With B3LYP-D4/C-PCM with 12 explicit outer waters, we obtain for [FeCl3(OH)]- (solvent: water) (tetrahedral, sextet) a mean bond length ⟨Fe–Cl⟩ of 2.255 Å, an average iron–hydroxide bond distance of 1.829 Å, a hydrogen-bond number NHB (donor: solute, acceptor: outer waters) of 1 and a total number of HBs accepted from the outer solvating waters of 5.

With PBEsol (partly with r²SCAN force constants) + T-matrix and Boltzmann transport, we obtain for a molybdenum dopant on a gallium site (Mo_Ga) in GaAs (defect charge -1, carrier-phonon scattering not included) (remark: the same calculation in r2SCAN missed its lab check on dopants that give free carriers; the defect's scattering is probably a little low; the change in the bonds probably reaches beyond the atoms calculated; from a small supercell, whose images affect the defect strongly; sensitive to a small gap between the defect's levels) a concentration of defects at which the phonon thermal conductivity at 300 K falls by 10% of 3.4e+19 per cm³ and a concentration of defects at which the phonon thermal conductivity at 300 K falls by 50% of 6.2e+20 per cm³.

With ωB97X-D3(BJ), we obtain for gaseous La(OMe)2⁺ (singlet, cation of: dimethoxolanthanum) a centre-to-ligand La–O distance of 2.086 Å and an O–La–O angle of 109 °.

Calculations on the aqueous oxidation of the Si-H bond of SiH2(SiH3)-H (a cluster model of silicon) by H2O2 (3 further explicit waters, etchant at 1 mol/L, one-step oxidation) with r²SCAN-D4/SMD//B3LYP-D4 (remark: this method missed its lab check) yield a complexation free energy at 25 °C (reactant complex minus separated reactants) of 29.0 kJ mol⁻¹, a ΔGTS vs. isolated reactants (Si–O + H–O formation, Si–H + O–O scission, T = 25 °C) of 103.8 kJ mol⁻¹ and a G(product complex) − G(separated reactants) at 25 °C of -389.9 kJ mol⁻¹.

With ωB97M-V/SMD//B3LYP-D4, we obtain for the aqueous cleavage of the Sn-O bond of Sn(OH)3-OGa(OH)2(H2O) (a cluster model of an oxide of In, Ga, Zn or Sn, such as IGZO or ITO) by H2O2 (keeping its O-O bond) (3 further explicit waters, etchant at 1 mol/L, a path on which the metal first binds the new group) (remark: this method missed its lab check; the change with temperature is unreliable; the metal has fewer neighbors than in many solids, so may react far more easily than its film; the metal may hold too few waters; ωB97M-V's barriers on metals are below measured ones; forms with a further bridge, which can be much lower, were left out) a Gibbs free energy barrier at 80 °C (largest rise from the reactants or any preceding minimum) of 53.2 kJ mol⁻¹ and a log10 of the reaction rate per bond in 1/s from the Eyring equation at 80 °C with 1 M etchant of 5.0.

Calculations on a gain peak (mostly the symmetric stretch of H bonded to B and Si) in the infrared difference spectrum (after less before, reacting groups only, field normal to the surface, 20 cm-1 line width) of the step B2H6(g) → BH3* + BH3(g) (at the two atoms of one dimer (bare Si and bare Si)) on otherwise H-covered Si(001)-2×1 (2.4 nm² cell) with r²SCAN+rVV10 (remark: not checked against measurements; this method's intensities are noisy on Si and Ge, and weak ones by twofold or more; the product may have lower forms) yield an IR intensity increase ΔI per cell, as one line of the same peak height of 4.3 km/mol.

Calculations on gaseous Ni(C2H4)(CO) (name: carbonyl(ethylene)nickel) with ωB97M-V//ωB97X-D3(BJ) yield a change in cation energy upon geometry optimization from the neutral structure of -0.49 eV and an anion energy change on optimisation from the neutral molecule's geometry of -0.12 eV.

With B3LYP-D4/C-PCM, we obtain for the first transition state in the aqueous cleavage of the B-N bond of B(OH)2-NHBH2 (a cluster model of boron nitride) by water (helped by H3PO4) (3 further explicit waters, etchant at 1 mol/L, associative path; at this point: B-O forms) a r(B–N_leaving) of 1.473 Å, an imaginary frequency (absolute value) of 219 cm⁻¹, a r(B–O, forming) of 1.990 Å and a ∠(forming bond, bond to LG) of 99 °.

With r2SCAN, we obtain for an O atom (bonded to 2 In and 1 Ga; 3.98 Å from the defect) at interstitial H (charge +1; as a hydroxyl; nearest metals Ga at 2.4 Å, Ga at 2.6 Å, In at 2.7 Å, In at 2.8 Å and In at 2.8 Å) in InGaZnO4 (amorphous) (remark: such values missed their lab check; a learned potential made the glass) an electric quadrupole coupling constant C_Q of the O-17 nucleus of 3.55 MHz and an electric-field-gradient (EFG) asymmetry η of 0.40.

With r²SCAN+rVV10, we obtain for the reaction [C6H4N3]* + HfCp(NMe2)3 → NMe2* + [C6H4N3]Hf(C5H5)(NMe2)2 (HfCp(NMe2)3 = (cyclopentadienyl)tris(dimethylamido)hafnium) at a full inhibitor layer of benzotriazole (bound by benzotriazole + OH* → C6H4N3* + H2O; 2.1 per nm²) on OH-terminated amorphous SiO2 (4.1 OH nm⁻²) (simulation cell cross-section 1.45 nm²) (remark: an unconfirmed saddle; one patch of a glass that a learned potential made; the slab has a lower form) a Bader charge of the reacting Si atom at the transition state of 3.29 e and a Bader charge of the reacting Hf atom at the transition state of 2.38 e.

With r²SCAN+rVV10, we obtain for the reaction Si-OH + H2 → Si-H + H2O of one molecule with one Si-OH bond in a-SiO2 with OH:Si = 1:6 (Si36O75H6 cell) (at one 1.6 Å bond selected for low product energy, attacked Si coordinated by 4 O, leaving O by 1 H and 1 Si, Si–O–H angle 118°) (remark: this method missed its lab check on reaction energies; the glass is a bond-switching model) an E_products − E_reactants (free molecule and empty glass as reactants, byproduct removed to the gas phase) of 1.03 eV.

Calculations on a free-standing (001) film of 6 cation layers cut from tetragonal (P42/nmc) HfO2 (indexed on a 3.6 × 3.6 × 5.2 Å cell, with 1 HCl taken up on each face per 25 Å² cell) with r²SCAN+rVV10 (remark: not checked against measurements; the film left that phase as it relaxed, and what it became depends on the search; sensitive to the arrangement of H) yield a cation Bader charge averaged over cation layer 1 (layer 1 at the face with the higher vacuum level) of 2.60 e, a cation Bader charge averaged over cation layer 2 (layer 1 at the face with the higher vacuum level) of 2.64 e, a cation Bader charge averaged over cation layer 3 (layer 1 at the face with the higher vacuum level) of 2.64 e, a cation Bader charge averaged over cation layer 4 (layer 1 at the face with the higher vacuum level) of 2.65 e, a cation Bader charge averaged over cation layer 5 (layer 1 at the face with the higher vacuum level) of 2.64 e and a cation Bader charge averaged over cation layer 6 (layer 1 at the face with the higher vacuum level) of 2.60 e.

With PBEsol ΔSCF on r²SCAN geometries, we obtain for an O atom (bonded to 1 Ti at 1.94 Å and 2 Hf at 2.02 to 2.29 Å; 5.2 Å from the defect's centre; 2.0 Å into the monoclinic HfO2(010) from the electrode's outer plane) at an O vacancy (4.3 Å into the monoclinic HfO2(010) from the electrode's outer plane) in a stack of (010)-oriented monoclinic HfO2 between two (001)-oriented TiN electrodes with O added at an areal density of 3.7 nm⁻² (remark: atoms' shifts narrowly missed their lab check; one small model of the interface; includes a wider rearrangement of the stack; the shift's zero is unsure by a few tenths of an eV) an O 1s binding energy shift referenced to the average in defect-free monoclinic HfO2(010) at 3–5.5 Å from the metal of -0.55 eV, an O 1s binding energy shift due to initial-state effects, taking as reference the mean line 3 to 5.5 Å from the metal in the defect-free monoclinic HfO2(010) film of 0.00 eV and an O 1s core-level shift due to final-state effects, taking as reference the mean line 3 to 5.5 Å from the metal in the defect-free monoclinic HfO2(010) film of -0.55 eV.

With r2SCAN, we obtain for the F_O defect in a-In-Ga-O (In/Ga = 3/1) (oxygen position formerly bound to four indium atoms at 2.15, 2.16, 2.17 and 2.21 Å, Fermi level at the bottom of the conduction band, relative to half a molecule each of F2 and O2) (remark: a learned potential made the glass; not checked against measurements; one site in one model) an E_form, charge state +1 of -0.80 eV.

With PBE0-D3(BJ), we obtain for the gas-phase reaction AsH2(SH) → AsH2 + SH (remark: not checked against measurements) a bond dissociation enthalpy at 298 K of 256.0 kJ mol⁻¹ and a reaction entropy at 298 K and 1 bar of 139 J/(mol K).

With ωB97M-V/SMD//B3LYP-D4, we obtain for Si–O bond cleavage in Si(OH)2F-OSiH3 (a cluster model of SiO2) by OH⁻ in aqueous solution (associative pathway, 3 additional explicit waters, etchant concentration 1 mol/L) (remark: this method missed its lab check) a complexation free energy at 25 °C (reactant complex minus separated reactants) of -27.0 kJ mol⁻¹, a free energy of activation from the separated reactants to the first transition state at 25 °C (Si–O bond formation with 2 hydrogen transfers) of 26.9 kJ mol⁻¹, a ΔG of the adduct intermediate with respect to the separate reactants at 25 °C of -29.3 kJ mol⁻¹, a relative free energy of TS2 at 25 °C (Si-O cleavage, separated reactants taken as zero) of 4.4 kJ mol⁻¹ and a G(product complex) − G(separated reactants) at 25 °C of -22.6 kJ mol⁻¹.

Calculations on an O atom (bonded to 3 Ga; to 1 In and 3 Ga without the defect; 3.79 Å from the defect) at interstitial H (charge +1; as a hydroxyl; nearest metals Ga at 2.5 Å, Ga at 2.5 Å, In at 2.6 Å, Ga at 2.9 Å and Ga at 3.3 Å) in amorphous In-Ga-Zn oxide (In:Ga:Zn = 1:2:1) with HSE06 on r²SCAN geometries (remark: such values missed their lab check; a learned potential made the glass) yield an electric quadrupole coupling constant C_Q of the O-17 nucleus of 4.47 MHz.

With r²SCAN+rVV10//rev-vdW-DF2, we obtain for TiNCl3* → TiNCl2* + Cl* on N/Ti-terminated TiN(100) (remark: this method puts whole depositions too far uphill) a reaction energy at infinite separation of the adsorbed species of 0.33 eV.

Calculations on an unsupported (110) film with a thickness of 1.4 nm, made of CoAl (space group Pm-3m) (thickness 7 ML, temperature 300 K, current direction [1-10]) with r²SCAN on rescaled PBEsol geometries (remark: not checked against measurements) yield a ballistic conductance normalised to width of 6.75 G₀/nm, a Sharvin conductance per unit area of 0.374 ×10¹⁵ S/m², a ballistic conductance per unit area normalised by its bulk value of 0.987 and an electrical conductivity normalized to the bulk value for the same constant relaxation time of 0.832.

Calculations on the reaction of H2O with SnH3(GeH3) in water to give GeH3(OH) and SnH4 (1 mol dm⁻³ in pure water, undissociated forms, no explicit solvent) with LC-ωPBE-D3(BJ)/SMD//B3LYP-D4 (remark: checked against only a few measurements) yield a ΔrG(25 °C) of 19.4 kJ mol⁻¹.

With HSE06 on r²SCAN geometries, we obtain for an O atom (bonded to 3 In at 2.12 to 2.26 Å) in amorphous In-Ga-Zn-O (In:Ga:Zn = 5:1:3) (pristine, quenched model 2) (remark: such values missed their lab check; a learned potential made the glass) an electric quadrupole coupling constant C_Q of the O-17 nucleus of 6.80 MHz.

With one-shot HSE06 on r²SCAN+rVV10 orbitals and geometries, we obtain for a slab model of the orthorhombic Pca21 Hf0.5Zr0.5O2 (001) surface (free-standing, 6 cation layers) (polar axis c, Hf and Zr in alternate planes, at +3% biaxial strain, with 1 × (OH⁻ added on the positive face and H⁺ added on the negative face) per 28 Å² cell) (remark: not checked against measurements; sensitive to the arrangement of H; the k-mesh can miss a band edge) a depth of the bulk conduction band minimum below the vacuum level of the positive polar face of 1.85 eV and a bulk-referenced electron affinity (negative polarization face) of 1.14 eV.

With ωB97M-V//r²SCAN+rVV10, we obtain for AlMe2Cl adsorbed on GaN(10-10), with one NH2 on each top Ga and one H on each top N (undissociated, 1.01 molecules/nm²) (remark: not checked against measurements) an adsorption energy referenced to ½ [Me2AlCl]2 of -1.30 eV.

With harmonic transition-state theory on optB88-vdW//rev-vdW-DF2, we obtain for Mo(NH)(CO)2* dissociation to Mo(CO)2* + NH* on β-Mo2N(001) (Mo/N termination) (remark: the same calculation in rev-vdW-DF2 missed its lab check on barriers; the surface itself rearranges) a log₁₀(k_−1/s⁻¹), reverse step, per site with θ = 1 for each reacting adsorbate, T = 300 °C of 3.9.

With PBEsol + defect scattering theory, we obtain for cadmium on a lattice site (Cd_Ir) in Ir (space group Fm-3m) a residual resistivity per atomic percent in the dilute limit of 3.94 μΩ cm per at.%.

With r²SCAN-D4//ωB97X-D3(BJ), we obtain for the gas-phase abstraction Rh(acac)(cod) + OH → Rh(CH3C(O)CHC(CH2)O)(cod) + H2O (acac: acetylacetonate, cod: 1,5-cyclooctadiene) (remark: the same calculation in ωB97M-V missed its lab check on activation energies; part of the path wasn't followed, so the barrier may be higher) an activation enthalpy at 298 K relative to the separated reactants on the doublet surface of -40.5 kJ mol⁻¹.

Calculations on the N-site O impurity paired with one Al vacancy at the (10-10) wall between 180° domains in wurtzite AlN (zigzag IDB* wall, defect with q = -2 at (0.333, 0.667, 0) + (0.333, 0.667, -0.5) (non-polar parent cell, fractional), A_wall = 93 Å² per defect, flat-wall switching path) with r²SCAN on r²SCAN+rVV10 geometries (remark: not checked against measurements) yield a domain-wall motion barrier without the defect, for the same wall area of 3.110 eV.

With r²SCAN + Boltzmann transport with a constant mean free path, we obtain for LaPdCd (space group P-62m) (relaxed using the r2SCAN functional) (remark: not checked against measurements) a transverse orbital magnetoresistance Δρ/ρ at Bλ = 100 T nm (averaged over three axes) of 3.2 %, a transverse orbital magnetoresistance Δρ/ρ at Bλ = 1000 T nm (averaged over three axes) of 68 %, an orbital Δρ/ρ (B ∥ I, three-axis average, Bℓ = 100 T nm) of 1.6 % and an orbital Δρ/ρ (B ∥ I, three-axis average, Bℓ = 1000 T nm) of 28 %.

Calculations on the aqueous equilibrium [Cu(C6H4O2)(H2O)2] ⇌ [Cu(C6H4O2)(OH)(H2O)]⁻ + H⁺ (ligand, in any protonation state: catecholate) with PBE0-D3(BJ)/SMD//B3LYP-D4 with no outer waters and a literature proton hydration energy (remark: the same calculation in ωB97M-V/SMD missed its lab check; the method's mean absolute error on like measurements is 4.1 log units; a ligand is largely a radical, so the oxidation state is only formal) yield a pKa value at 25 °C of 5.9.

Calculations on the dissociation of an isolated GaCl(NH2)2 molecule into Ga(NH2)2 and Cl⁻ upon capture of a free electron with PBE0-D3(BJ)//ωB97X-D3(BJ) (remark: not checked against measurements) yield a thermodynamic energy threshold E_thr at 0 K of 0.99 eV.

With LDA on r²SCAN+rVV10 geometries, we obtain for a slab model of the orthorhombic Pca21 ZrO2 (001) surface (free-standing, 8 cation layers) (polar axis along c, bare slab, optimized in-plane lattice constants, areas and face labels from the as-cut cell and its polarization) (remark: not checked against measurements) a parent-crystal ΔE vs. bulk monoclinic (P21/c) of 40.1 meV per cation.

Calculations on an O atom (bonded to 2 In and 1 Ga; 3.64 Å from the defect) at an O vacancy holding one H (charge +1; as H on metal; the missing O was bonded to 4 In; nearest metals In at 2.0 Å, In at 2.3 Å, In at 2.6 Å, In at 2.7 Å and Ga at 3.4 Å) in amorphous In-Ga-Zn-O (In:Ga:Zn = 10:1:1) with r2SCAN (remark: such values missed their lab check; a learned potential made the glass) yield an electric quadrupole coupling constant C_Q of the O-17 nucleus of 4.44 MHz and an electric-field-gradient (EFG) asymmetry η of 0.48.